DFT results

C3Ge3Si4Sn2 in P3m1 by DFT-PBEsol → unit-cell edge length a 3.644 Å, cell length c 18.15 Å
Al2As11Ga10Si in R3 by DFT-PBE → unit-cell edge length a 6.986 Å, cell length c 40.20 Å
Ge6SiSn in P3m1, P_Si center, 1 in 4 by DFT-PBE → unit-cell edge length a 4.135 Å, cell length c 13.48 Å, mean distance between the dopant and its 4 nearest neighbours 2.501 Å, relative variation of the volume per atom 0.121 %
Ge3Sn in R3m, under +0.5% of biaxial strain in the (0001) plane ({111} on the underlying cubic axes) by DFT-PBEsol → unit-cell edge length a 4.191 Å, cell length c 20.45 Å
Mg3SSe2 in I-4m2 by DFT-PBEsol → unit-cell edge length a 4.135 Å, cell length c 17.47 Å, ρ_calc 2.924 g/cm^3, mean NN distance 2.513 Å, closest atom–atom distance 2.468 Å
O2Sn in P3121 by DFT-PBE → unit-cell edge length a 5.482 Å, cell length c 6.383 Å, ρ_calc 4.520 g/cm^3, mean NN distance 1.968 Å, closest atom–atom distance 1.968 Å [measured: O2Sn (cassiterite, tetragonal, P42/mnm): density 6.992 g/cm³ (X-ray)]
zircon-type ScPO4 in I41/amd, Si substituting for P, 1 in 6 by DFT-r2SCAN → unit-cell edge length a 6.604 Å, cell length c 5.836 Å, mean distance between the dopant and its 4 nearest neighbours 1.617 Å, relative variation of the volume per atom 0.964 %
Al4BaHf in R3m, under +1% of biaxial strain in the (111) plane by DFT-PBE → unit-cell edge length a 5.703 Å, cell length c 13.66 Å
AsIn3P2 in P3m1 by DFT-PBEsol → unit-cell edge length a 4.198 Å, cell length c 10.29 Å
TaWSe4 in P-6m2 by rev-vdW-DF2 → unit-cell edge length a 3.376 Å, cell length c 12.99 Å
SSe2Zn3 in P3m1 by DFT-PBE → unit-cell edge length a 3.983 Å, cell length c 9.758 Å
AlGaMgO4 in Imma by DFT-PBEsol → unit-cell edge length a 5.780 Å, b lattice parameter 5.858 Å, cell length c 8.255 Å
Ge5Si3 in Amm2 by DFT-PBE → unit-cell edge length a 3.988 Å, b lattice parameter 7.970 Å, cell length c 11.28 Å, ρ_calc 4.144 g/cm^3, mean NN distance 2.421 Å, mean bond length at the Si site for 4-fold coordination 2.419 Å
AgAl2Cu in P2/m, Ge_Al center (next to 2 Ag, 6 Al and 4 Cu), under +2.4% of biaxial strain in the (001) plane (on the ordered crystal's own axes), 25% Ge by DFT-PBE → unit-cell edge length a 4.741 Å, b lattice parameter 2.969 Å, cell length c 4.899 Å, mean distance between the dopant and its 12 nearest neighbours 2.830 Å, relative variation of the volume per atom 1.428 %
CMo in P63/mmc, Sn_Mo center, 1 in 18 by DFT-PBEsol → unit-cell edge length a 2.910 Å, cell length c 5.670 Å, mean distance between the dopant and its 6 nearest neighbours 2.294 Å, relative variation of the volume per atom 1.472 %
MgSnP2 in P3m1 by DFT-PBE → unit-cell edge length a 4.173 Å, cell length c 6.819 Å